DFT (PBEsol) gives ZnS in F-43m (in shear on (111) along [11-2], other stresses relaxed) (remark: not checked against measurements; another distortion may set in much earlier) a critical engineering shear strain at the stress peak of 50.9 %.

DFT (r2SCAN) gives Ni$_3$Si (trinickel silicide) in No. 221 (L12, (111)[11-2] shear, remaining stress components relaxed to zero) (remark: not checked against measurements; in r2SCAN an instability sets in before the peak) a critical engineering shear strain at the stress peak of 15.8 %.

DFT (r2SCAN) predicts that ScN (scandium nitride) in No. 225 (shear plane (001), shear direction [110], remaining stresses zero) (remark: not checked against measurements; in r2SCAN an instability sets in before the peak) has a critical engineering shear strain at the stress peak of 24.5 %.

RPBE gives In2O3 in Ia-3 (bixbyite-type structure, in shear on (011) along [1-11], other stresses relaxed) (remark: not checked against measurements; earlier instabilities weren't tested) a critical engineering shear strain at the stress peak of 22 %.

RPBE predicts that Al$_3$Ir in No. 194 (Na$_3$As-type phase, under pure shear stress on (01-10) along [2-1-10]) (remark: not checked against measurements; the crystal gives way abruptly) has a critical engineering shear strain at the stress peak of 19.2 %.

DFT (PBEsol) gives AlTi$_2$C in No. 194 (MAX phase, (10-10)[-12-10] shear, other stresses relaxed) (remark: not checked against measurements) a critical engineering shear strain at the stress peak of 20 %.

DFT (r2SCAN) predicts that RhSi in P213 (B20 structure, in shear on (001) along [010], other stresses relaxed) (remark: not checked against measurements) has a critical engineering shear strain at the stress peak of 15.7 %.

DFT (r2SCAN) predicts that AlP (aluminum phosphide) in No. 216 (shear plane (111), shear direction [-1-12], remaining stresses zero) (remark: not checked against measurements; in r2SCAN an instability sets in before the peak) has a critical engineering shear strain at the stress peak of 32.9 %.

RPBE gives BeSe (beryllium selenide) in No. 216 (shear plane (111), shear direction [-1-12], remaining stresses zero) (remark: not checked against measurements) a critical engineering shear strain at the stress peak of 28 %.

DFT (r2SCAN) gives NbN (niobium nitride) in No. 225 (shear plane (001), shear direction [100], remaining stresses zero) (remark: not checked against measurements; in r2SCAN the structure is unstable, or nearly so, even before it's strained; earlier instabilities weren't tested) a critical engineering shear strain at the stress peak of 11 %.

DFT (r2SCAN) gives Ni$_3$Al (trinickel aluminide) in No. 221 (L12, (111)[-1-12] shear, remaining stress components relaxed to zero) (remark: not checked against measurements; in PBEsol an instability sets in before the peak) a critical engineering shear strain at the stress peak of 28 %.

RPBE predicts that BaF$_2$ (barium fluoride) in No. 225 (fluorite phase, (111)[11-2] shear deformation with the remaining strain components free to relax) (remark: not checked against measurements; in r2SCAN an instability sets in before the peak) has a critical engineering shear strain at the stress peak of 26.7 %.

DFT (PBEsol) predicts that SnO$_2$ (tin dioxide) in No. 136 (rutile-type lattice, shear plane (001), shear direction [010], with relaxation of all other stresses) (remark: not checked against measurements) has a critical engineering shear strain at the stress peak of 33.2 %.

DFT (PBEsol) predicts that PtAl$_2$ (platinum dialuminide) in No. 225 (fluorite phase, (111)[-1-12] shear deformation with the remaining strain components free to relax) (remark: not checked against measurements; in r2SCAN an instability sets in before the peak) has a critical engineering shear strain at the stress peak of 12.2 %.

DFT (r2SCAN) predicts that InAs in F-43m (in shear on (111) along [1-10], other stresses relaxed) (remark: not checked against measurements) has a critical engineering shear strain at the stress peak of 31.5 %.